Computed values

* initially bare NbN(100), after adsorbing 15.5 H per nm², 0.78 nm² cell: r²SCAN+rVV10 (remark: a rebuilt layer, which a real surface needn't reach) mean atoms-in-molecules (AIM) charge by Bader partitioning for added H with N coordination number 1 0.41 e, mean H-N bond length for added H bonded to 1 N 1.019 Å
* bare Cu(100) following sulfur adsorption, 11.8 × 10¹⁴ cm⁻² S added, 1.01 nm² cell: r²SCAN+rVV10 (remark: a rebuilt layer, which a real surface needn't reach) average Bader charge of added S bonded to 6 Cu, at least one of which lies more than 0.6 Å above it -0.77 e, average d(S–Cu) (added S bound to 6 Cu, one or more of which sit over 0.6 Å above it) 2.357 Å
* α-quartz SiO2(0001) slab with 9.7 F per nm², in which 0.7 O per nm² had each been exchanged for 2 F, 1.44 nm² cell: r²SCAN+rVV10 mean atoms-in-molecules (AIM) charge by Bader partitioning for added F with Si coordination number 1 -0.86 e, mean F-Si bond length for added F bonded to 1 Si 1.568 Å
* initially bare NiSi(010), in the setting Pnma, whose b is the shortest axis, after adsorbing 3.5 O per nm², 1.13 nm² cell: r²SCAN+rVV10 (remark: a rebuilt layer, which a real surface needn't reach; the starting surface has a lower form) mean atoms-in-molecules (AIM) charge by Bader partitioning for added O with Si coordination number 2 -1.64 e, mean O-Si bond length for added O bonded to 2 Si 1.698 Å
* Cl-covered buckled-dimer Si0.5Ge0.5(100)-p(2×2) (4.9 Cl per nm², starting from the bare surface), 1.23 nm² cell: r²SCAN+rVV10 (remark: one random arrangement of the alloy) mean atoms-in-molecules (AIM) charge by Bader partitioning for added Cl with Si coordination number 1 -0.76 e, mean Cl-Si bond length for added Cl bonded to 1 Si 2.061 Å
* Ge(111), H-capped at every top Ge atom, with Br in place of 2.4 H per nm², 1.25 nm² cell: r²SCAN+rVV10 mean atoms-in-molecules (AIM) charge by Bader partitioning for added Br with Ge coordination number 1 -0.48 e, mean Br-Ge bond length for added Br bonded to 1 Ge 2.347 Å